| Crystal | System | Method | Remark | Stable charge with the Fermi level at the VBM of amorphous InGaZnO4 [e] |
|---|---|---|---|---|
| missing O atom with N added, near the boundary of amorphous Al₂O₃ on amorphous InGaZnO₄ | 0.6 Å into the amorphous Al2O3 from interface 1 | TASK | one site in one model; shallow levels aren't counted; the passivant doesn't stay bonded at the defect; includes a wider rearrangement of the stack; a more oxidized form may be more stable; its depth differs with its charge | 5 |